Compound & Case & Method & Remark & Result \\
\hline
step with initial state SiC* and final state C* + Si* on Ru (0001) & - & optB88-vdW//rev-vdW-DF2 & not checked against measurements & ΔrE for separately adsorbed species -0.31 eV \\
reaction Al(N(CH3)2)(CH3)2* → Al(N(CH3)2)(CH3)* + CH3* on Mo(110) & - & r²SCAN+rVV10//rev-vdW-DF2 & this method puts whole depositions too far uphill & ΔrE for separately adsorbed species -0.51 eV \\
amorphous SiO2 surface bearing 4.1 OH groups per nm² & reaction O-H* + O-HfI3* → (O)2HfI2* + HI (later ligand exchange; following O-H* + HfI4 → O-HfI3* + HI; the grafted Hf is bonded to one O and one OH of the surface), 1.45 nm² cell & HSE06-D3(BJ)//r²SCAN+rVV10 & not checked against measurements; one patch of a glass that a learned potential made & energy change of reaction, final state = separated products 0.77 eV; E_rxn to the isolated products, best site sampled 0.64 eV; energy of reaction to the adsorbed products (desorption not included) 0.24 eV; product desorption energy 0.53 eV \\
bare copper(111) & reaction tBuCOOH → O2CtBu* + H* (by O-H scission; tBuCOOH = pivalic acid), 0.88 nm² cell & optB88-vdW//r²SCAN+rVV10 & not checked against measurements & ΔEr for forming the adsorbed products from the non-interacting reactants -0.96 eV \\
the reaction CH3CHC(O)CHCHCHCH* → CH3CHC(O)CHCHCHC* + H* on Ir(111) & - & rev-vdW-DF2 & not checked against measurements & ΔrE for separately adsorbed species 0.02 eV \\
dissociation of adsorbed BHCl into adsorbed BCl and H on Rh(211) & - & optB88-vdW//rev-vdW-DF2 & not checked against measurements & ΔrE for separately adsorbed species -0.46 eV \\
*MoOCl3 → *MoCl3 + *O on t-MoSi2(112) (tetragonal phase, Si-terminated) & - & rev-vdW-DF2 & this method puts whole depositions too far uphill & ΔrE for separately adsorbed species -1.11 eV \\
bare C54-TiSi2(001) & reaction MoOF4 → MoF4* + O* (with further changes of bonds), 1.57 nm² cell & rev-vdW-DF2//r²SCAN+rVV10 & not checked against measurements; a structure isn't fully relaxed; other bonds change too; the slab has a lower form & ΔEr for forming the adsorbed products from the non-interacting reactants -4.33 eV \\
reaction AlCpI* → Al(Cp)* + I* on Al-terminated Al3Ta(110) & - & optB88-vdW//rev-vdW-DF2 & this method puts whole depositions too far uphill & ΔrE for separately adsorbed species 0.18 eV \\
bare tungsten(110) & reaction MoO2Cl2 → MoO2Cl2* (between the inhibitors) at a full inhibitor layer of acetylacetone (enol) (bound by Hacac → C5H7O2* + ½ H2; 2.7 per nm²), 1.48 nm² cell & optB88-vdW//r²SCAN+rVV10 & not checked against measurements & ΔEr for forming the adsorbed products from the non-interacting reactants -2.53 eV \\
Si(100)-(2×1), with one H on each dimer atom & reaction Si-H* + Ru(cymene)(chd) → Si-Ru(chd)(cymene·H)* (Ru(cymene)(chd) = (1,3-cyclohexadiene)(p-cymene)ruthenium), 1.18 nm² cell & ωB97M-V//r²SCAN+rVV10 & not checked against measurements; the product is barely a minimum & ΔEr for forming the adsorbed products from the non-interacting reactants 0.60 eV \\
reaction AlCpI* → AlI* + (Cp)* on Al-terminated γ-TiAl(110) & - & optB88-vdW//rev-vdW-DF2 & this method puts whole depositions too far uphill & ΔrE for separately adsorbed species 0.19 eV \\
elementary step *Ti(NH)Cl2 → *Ti(HCl)NCl on the N/Ti-terminated (100) surface of TiN & - & r²SCAN+rVV10//rev-vdW-DF2 & this method puts whole depositions too far uphill & ΔrE for separately adsorbed species 3.08 eV \\
amorphous Si3N4 with 4.3 NH2 and 4.3 NH per nm² & reaction C5H7O2* + H2 → Hacac + H* at a full inhibitor layer of acetylacetone (enol) (bound by Hacac + NH2* → C5H7O2* + NH3; 3.4 per nm²), 1.16 nm² cell & rev-vdW-DF2//r²SCAN+rVV10 & r2SCAN+rVV10 missed its lab check on layers' densities and losses; its edge-sharing tetrahedra may be unusually reactive; one patch of a glass that a learned potential made; the slab has a lower form & ΔEr for forming the adsorbed products from the non-interacting reactants 0.13 eV; reaction energy to the fully separated products, referenced to the separated reactants 0.73 eV; by-product desorption energy 0.61 eV \\
the reaction SiClF2* → SiF2* + Cl* on Si-terminated tetragonal WSi2(112) & - & optB88-vdW//rev-vdW-DF2 & not checked against measurements & ΔrE for separately adsorbed species -0.17 eV \\